Simulation summary

r2SCAN+rVV10 gives TaNCl2 in P63/m, hexagonal a formation enthalpy of -1.45 eV atom⁻¹.